hexagonal Al3 B1 C3 (P6$_{3}$/mmc) / the RPA on formation and cohesion (on r2SCAN's orbitals) / ACFDT-RPA formation energy: -0.28 eV per atom / RPA atomization energy per atom: 5.51 eV per atom
rhombohedral S1 Sb2 Te2 (R$\bar{3}$m) / the RPA on formation and cohesion (on r2SCAN's orbitals) / ACFDT-RPA formation energy: -0.17 eV per atom / RPA atomization energy per atom: 2.70 eV per atom
hexagonal SrAgSb (strontium silver antimonide) (P6$_{3}$/mmc) / the RPA on formation and cohesion (on r2SCAN's orbitals) / ACFDT-RPA formation energy: -0.85 eV per atom / RPA atomization energy per atom: 3.19 eV per atom
tetragonal Cs-Ag compound CsAg (I4$_{1}$md) / the RPA on formation and cohesion (on r2SCAN's orbitals) / ACFDT-RPA formation energy: 0.11 eV per atom